DFT results

## MgO, Au$_\text{Mg}$, spin magnetic moments of 0 and 1 μB in charge states +3 and +2, respectively
HSE results
remark: such barriers missed their lab check, and real ones can be far lower
classical h⁺ capture barrier (CCD curve crossing, q$_{initial}$ = +2): 0.10 eV
non-radiative hole-capture barrier by Marcus theory, starting from charge state +2: 0.10 eV

## monoclinic O$_2$Zr, Au$_\text{Zr}$, spin magnetic moments of 0 and 1 μB in charge states -1 and -2, respectively
HISS results
remark: such barriers missed their lab check, and real ones can be far lower
classical barrier for electron capture at charge state -1 (configuration-coordinate diagram): 0.11 eV
Marcus barrier height for electron trapping at the defect with charge -1: 0.10 eV